We ran optPBE-vdW on a Pb substitutional on In in CaInCl3 (space group Cmcm, #63) (substitution level 1/6) and found that its net spin moment of the cell is 1 μB and its largest spin moment on one atom is 0.273 μB.

We ran rev-vdW-DF2 on a sheet of NbWS4 (space group Cm) (1 layer) and found that its formation energy is -1.0 eV/atom.

We ran DFT (LDA) on C3N2H4I (space group C2/m, #12) and found that its theoretical band gap is 2.7 eV.

When a Ga substitutional on Al in In4AlAs4Sb (space group I-4m2, #119) (substitution level 1/5) is calculated with DFT-PBEsol, the theoretical gap between filled and empty levels is 0.000 eV.

When a (100) slab of BiAlO3 (thickness t ≈ 8 Å (ordered-cell indices), Sc substitution at the outermost Bi sites) is calculated with hybrid DFT (HSE06), the ionization energy is 6.6 eV.

We ran DFT-PBEsol on La3Al4GaSnO14 (space group C2) and found that its volume is 13 Å³/atom.

When a Ti substitutional on Zr (site 1 of 3) in HfZr3Sn2N2 (space group P3m1, #156) (substitution level 1/12) is calculated with DFT (r2SCAN) (remark: doubtful), the density of states within about 0.4 eV of the Fermi level is 0.471 states/eV per atom.

We ran PET-OMat-S (machine-learned potential) on Pt4TiPd3Si2Ge2 (space group I4mm, #107) and found that its shear modulus (Hill average) is 35.77 GPa, its Young's modulus (Hill average) is 99.72 GPa, its highest zone-centre vibration of the computed cell is 406.6 cm⁻¹, its energy of mixing from Pt2Pd2SiGe and Pt2Ti2SiGe in the P4mm structure is 41.13 meV/atom, its Poisson's ratio (Hill average) is 0.394 and its longitudinal speed of sound in a polycrystal is 4.177 km/s.